DFT-r2SCAN gives tetragonal TaPtZnO6 (space group P42nm) a states at Fermi level with spin-orbit coupling of 0.55 per eV per atom and a cohesive energy with spin-orbit coupling of 5.18 eV/atom. DFT-r2SCAN gives rhombohedral Sn3Au2Pd (space group R-3c) a states at Fermi level with spin-orbit coupling of 0.33 per eV per atom. DFT-r2SCAN predicts that monoclinic BiPdAs2 (space group C2/m) has a states at Fermi level with spin-orbit coupling of 0.38 per eV per atom. DFT-r2SCAN gives trigonal SnZn2Rh3 (space group P-3m1) a states at Fermi level with spin-orbit coupling of 0.23 per eV per atom. DFT-r2SCAN predicts that orthorhombic Mo5Ta (space group Cmmm) has a states at Fermi level with spin-orbit coupling of 0.47 per eV per atom. r²SCAN+U gives trigonal IrCrFeO6 (space group P-31c) a states at Fermi level with spin-orbit coupling of 0.16 per eV per atom. DFT-r2SCAN gives Sc2Ir5AlB2 (space group P4/mbm) a states at Fermi level with spin-orbit coupling of 0.09 per eV per atom and a cohesive energy with spin-orbit coupling of 6.58 eV/atom. DFT-r2SCAN predicts that tetragonal Ga2CuPtCa (space group P4/nmm) has a states at Fermi level with spin-orbit coupling of 0.40 per eV per atom. DFT-r2SCAN gives rhombohedral Sn2Ni3Mn3 (space group R3m) a states at Fermi level with spin-orbit coupling of 0.46 per eV per atom. DFT-r2SCAN predicts that Zr3TiTe4 (space group Pmn21) has a states at Fermi level with spin-orbit coupling of 0.30 per eV per atom. DFT-r2SCAN predicts that rhombohedral Ru2UAc (space group R-3m) has a states at Fermi level with spin-orbit coupling of 0.88 per eV per atom. DFT-r2SCAN gives tetragonal PtPd9Nb2 (space group P4/mmm) a states at Fermi level with spin-orbit coupling of 0.36 per eV per atom. DFT-r2SCAN gives Ba2Pd3CuSb4 (space group P-4m2) a states at Fermi level with spin-orbit coupling of 0.48 per eV per atom. DFT-r2SCAN gives hexagonal SnAlEu (space group P63/mmc) a states at Fermi level with spin-orbit coupling of 0.33 per eV per atom. DFT-r2SCAN gives ScPdAuZn (space group F-43m) a states at Fermi level with spin-orbit coupling of 0.44 per eV per atom. DFT-r2SCAN gives rhombohedral Au2PdIrBa6 (space group R3) a states at Fermi level with spin-orbit coupling of 0.67 per eV per atom. DFT-r2SCAN predicts that orthorhombic Ir2RuNi2 (space group Immm) has a states at Fermi level with spin-orbit coupling of 1.21 per eV per atom and a cohesive energy with spin-orbit coupling of 5.58 eV/atom. DFT-r2SCAN predicts that orthorhombic Ir2Sc3Y (space group Pmc21) has a states at Fermi level with spin-orbit coupling of 0.81 per eV per atom and a cohesive energy with spin-orbit coupling of 5.64 eV/atom. DFT-r2SCAN gives tetragonal PtNi2V (space group I4/mmm) a states at Fermi level with spin-orbit coupling of 0.69 per eV per atom and a cohesive energy with spin-orbit coupling of 5.07 eV/atom. DFT-r2SCAN predicts that tetragonal Au3RhLa2Ge4 (space group P-4m2) has a states at Fermi level with spin-orbit coupling of 0.53 per eV per atom. DFT-r2SCAN predicts that orthorhombic V2TaC (space group Cmcm) has a states at Fermi level with spin-orbit coupling of 0.37 per eV per atom and a cohesive energy with spin-orbit coupling of 6.54 eV/atom. r²SCAN+rVV10 predicts that Ni2Te2BrCl (space group Pmm2) has a states at Fermi level with spin-orbit coupling of 0.34 per eV per atom. r²SCAN+rVV10 gives rhombohedral Bi2Sn4P (space group R-3m) a states at Fermi level with spin-orbit coupling of 0.33 per eV per atom. DFT-r2SCAN predicts that tetragonal Pt3Y2GeSi4 (space group P-4m2) has a states at Fermi level with spin-orbit coupling of 0.27 per eV per atom.